PBEsol+SOC run on ZnAl2SnO6 [R3], neutral V(Al) defect (site 1 of 2), supercell of 40 atoms finished: net spin moment of the cell = 2.998 μB, largest spin moment on one atom = 0.370 μB, largest orbital moment on one atom, in size = 0.009 μB
PET-OMAD-S (machine-learned potential) run on InBiS2 [P2_1/m] (remark: without LO-TO splitting) finished: top optical phonon = 321 cm⁻¹
HSE06 run on Ag5Cu (0 1 0) surface [Cm], 5.6 Å thick (remark: doubtful: it includes the strain energy of another functional's geometry) finished: surface energy = 0.95 J/m²
HSE06+D3 run on Zr2TiSe6 [C2/m] finished: mean distance from Zr to its 6 nearest neighbours = 2.671 Å
r²SCAN+SOC run on LaZnSn [P6_3/mmc], Zr(La) defect (site 1 of 2), site fraction 1/12 finished: density of states within about 0.4 eV of the Fermi level = 0.313 states/eV per atom
PET-MAD-S 1.6 (machine-learned potential) run on Sc4AgAl3 [Pmmm], La substituting for Sc (next to 8 Al), 1 in 16 finished: substitution energy = 0.81 eV
OFR2 run on HfVCo4 [F-43m], Sc(Hf) defect, site fraction 1/4 (remark: doubtful: it includes the strain energy of another functional's geometry) finished: substitution energy = 0.42 eV
PBEsol+DMFT run on Na2PbMnCl6 [R3], Cr(Mn) defect, site fraction 1/4 finished: largest lasting moment of a d shell in the paramagnet = 4.871 μB, largest instantaneous moment of a d shell = 4.884 μB
r²SCAN+rVV10 run on Zr7TaHg8 [I4/mmm], mid pair (remark: doubtful: it includes the strain energy of another functional's geometry) finished: interaction energy of the pair (negative for attraction) = -0.046 eV
r2SCAN run on TaTi2Si3 [P2/m], neutral V(Si) defect (next to 4 Si, 4 Ta and 4 Ti), supercell of 36 atoms finished: mean outward shift of the defect site's first shell of neighbours = -0.055 Å, largest shift of a host atom = 0.463 Å
r²SCAN+SOC run on SrLa2Bi9 [P4/mmm], Mg(Bi) defect (site 2 of 4), site fraction 1/18 finished: density of states within about 0.4 eV of the Fermi level = 0.570 states/eV per atom
PBEsol run on KScTeS [C2/m] (remark: doubtful: the cells may differ in a second way, such as a distortion that only some of them made, so their differences needn't come from the stated change) finished: bulk modulus = 34 GPa
r2SCAN run on iron(II) pyrophosphate (0 1 0) surface [C2/m], 4.0 Å thick finished: ionization potential = 4.73 eV
HISS run on AcHO2 (1 0 0) surface [P2_1], 4.2 Å thick finished: ionization potential = 5.91 eV
PBEsol run on MgAg4Al2 (0001) surface [R-3m], 6.9 Å thick finished: density of states within about 0.2 eV of the Fermi level = 0.296 states/eV per atom
r2SCAN run on lutetium stannate [Fd-3m], Y(Lu) defect, site fraction 1/8 finished: lattice constant a = 10.31 Å, mean distance from the doped site to its 8 nearest neighbours = 2.423 Å, change in volume per atom = 0.357 %